Calculated properties

r²SCAN predicts that a neutral S vacancy in α-YSF in P4/nmm (S-rich) has an unrelaxed defect formation energy of 4.36 eV and a total moment difference (final − initial) of 0.1 Bohr magnetons.
r²SCAN+rVV10 with HSE06 band edges predicts that a Se-site vacancy in Ag2SnSe2S in Cmc21 (optimal growth conditions for forming the defect) (remark: further charges may be stable) has an E_form at the VBM (q = 0) of 0.92 eV.
r²SCAN predicts that the (101) face of MgScRhO4 (magnesium scandium rhodium oxide) in Imma (top layer a half layer of Sc, then Mg, from the bulk band edges) has a conduction band minimum below the vacuum level of 1.83 eV.
r²SCAN gives vanadium diffusing interstitially in Si (elemental silicon) (2+ charge state, unpaired electrons: 3) a 3D migration energy barrier Em of 1.59 eV.
r²SCAN with HSE06 band edges gives a Rb-site vacancy in NASICON-type RbSn2(PO4)3 (3a (0, 0, 0), allowed μi giving the lowest defect ΔHf) (remark: further charges may be stable) a defect formation enthalpy with the Fermi energy at midgap of 0.29 eV.
HSE06 gives a La-site vacancy in La4SiO8 in Pnma (4c site (0.22, 0.25, 0.03)) a trap level Et − Ev (+/0) of 0.98 eV and a donor ionization energy (+/0) of 4.72 eV.
r²SCAN with HSE06 band edges gives a P-site vacancy in MgSiAsP in I212121 (remark: further charges may be stable) a PL band width W(300 K) for electron capture by the +1 state of 0.39 eV.
r²SCAN with HSE06 band edges predicts that interstitial Zn in brannerite-type ZnV2O6 in C2/m (remark: further charges may be stable) has a zero-phonon line for hole capture in charge state +1 of 2.50 eV, a relaxation energy E_rel (hole capture, initial charge +1) of 0.46 eV, a ⟨ħω⟩ (h⁺ capture, initial q = +1) of 84 meV, a lower-bound estimate of the Huang–Rhys parameter S for hole trapping in charge state +1 of 5.5, a classical energy barrier for hole capture by multiphonon emission at charge +1 of 2.25 eV and an emission peak energy for radiative hole capture in charge state +1 of 2.04 eV.